We ran WC on a film with its surfaces parallel to the (010) planes of CaPb₂Te₃ (calcium lead telluride) (ca. 10 Å thick, outermost calcium exchanged for strontium) and found that its ionization potential is 4.32 eV. We ran hybrid DFT (HSE06) on a freestanding sheet of Hf₃Zr₂S₉Te and found that its ionization potential is 5.70 eV. We ran r2SCAN+rVV10 on the (0001) surface plane of NiSe (nickel selenide) (P6₃/m, no. 176) (film thickness 3.7 Å) and found that its ionization potential is 5.23 eV. When the (0 1 0) surface plane of BaAg₂Te₂ (barium silver telluride) (Pnma, no. 62) (film thickness 4.6 Å) is calculated with DFT (r2SCAN), the ionization potential is 4.70 eV. When a film with its surfaces parallel to the (001) planes of BiAlO₃ (bismuth aluminum oxide) (around 10 Å in thickness, indices relative to the ordered structure's axes) is calculated with mBEEF, the ionization potential is 6.14 eV. When the (1 1 0) surface plane of WAlO₄ (tungsten aluminum oxide) (C2/m, no. 12) (film thickness 9.7 Å) is calculated with r2SCAN+rVV10, the ionization potential is 5.59 eV. We ran HISS on the (1 0 0) RbKSb₂S₄ surface (C2, no. 5) (film thickness 7.6 Å) and found that its ionization potential is 4.90 eV. We ran r2SCAN+D3(BJ) on the (110) surface of K2GeF6 (Fm-3m) (11.6 Å film) and found that its ionization potential is 9.08 eV.